## β-PbLi
LAK results
enthalpy of formation: -0.25 eV atom⁻¹
lab value: formation enthalpy = -61.2 kJ/mol (β-brass type, 298 K)

## GaAlP$_2$ (P$\bar{4}$m2)
DFT-PBEsol results
enthalpy of formation: -0.49 eV atom⁻¹

## ZrSc3N4 (Pm-3m)
DFT-PBEsol results
enthalpy of formation: -2.11 eV atom⁻¹

## Al$_3$HfB$_8$ (P6/mmm)
PET-OMAD-S (machine-learned potential) results
enthalpy of formation: -0.25 eV atom⁻¹

## HgZn$_2$SSe$_2$ (I$\bar{4}$m2)
PBEsol+D3 results
enthalpy of formation: -0.51 eV atom⁻¹

## In$_2$BAs$_2$Sb (I$\bar{4}$m2)
MACE-MPA-0 (machine-learned potential) results
remark: doubtful: it relaxed to a cell whose proportions differ from the given one's by over 8%
enthalpy of formation: 0.16 eV atom⁻¹

## rutile tin dioxide, relaxed from the Pnnm structure
DFT-PBE results
enthalpy of formation: -1.64 eV atom⁻¹
lab value: formation enthalpy = -577.6 kJ/mol (tetragonal, 298.15 K)

## Ga$_2$Cd$_2$Sr (I4/mmm)
PET-OMAD-S (machine-learned potential) results
enthalpy of formation: -0.38 eV atom⁻¹

## Ir$_2$Sb (Fm$\bar{3}$m)
DFT-PBE results
enthalpy of formation: 0.16 eV atom⁻¹

## BiMgHg (P4/nmm)
DFT-r2SCAN results
enthalpy of formation: -0.10 eV atom⁻¹

## Li5Zr2 (R-3m)
PET-OMat-S (machine-learned potential) results
enthalpy of formation: 0.36 eV atom⁻¹

## Hf$_2$CN (R$\bar{3}$m)
rev-vdW-DF2 results
enthalpy of formation: -1.69 eV atom⁻¹

## PdAgSnSb (P3m1)
DFT-r2SCAN results
enthalpy of formation: -0.21 eV atom⁻¹

## PbCd$_3$F$_8$ (Pm$\bar{3}$m)
DFT-PBEsol results
enthalpy of formation: -2.21 eV atom⁻¹

## 3C-silicon carbide (F$\bar{4}$3m)
PET-MAD-S 1.6+D3(BJ) (machine-learned potential) results
enthalpy of formation: -0.37 eV atom⁻¹
lab value: formation enthalpy = -65.3 kJ/mol (β, cubic, 298 K)

## Cu$_2$AgNi (I4/mmm)
optB88-vdW results
enthalpy of formation: 0.15 eV atom⁻¹